Calculated properties

Compound & Symmetry & Case & Theory & Remark & Lowest principal elastic dipole moment at charge -1 and EF = Ev (positive sign: defect expands the lattice) [eV] & Intermediate principal value of the elastic dipole tensor (positive = expansive) for charge state -1, Fermi level at the VBM [eV] & P_max(q = -1, EF = E_VBM), largest eigenvalue of the elastic dipole tensor (positive = expansion) [eV] \\
\hline
monoclinic O2Zr & P2_1/c & Mg_Zr–Sc_Zr, most favourable atomic arrangement for each defect charge & r²SCAN & not checked against measurements & -7.8 & -2.3 & 5.5 \\
beta-Ga2O3 & C2/m & Ca_Ga–Fe_Ga, most favourable atomic arrangement for each defect charge & HSE & the supercell may bias an open shell's anisotropy; not checked against measurements & 15.0 & 16.5 & 18.4 \\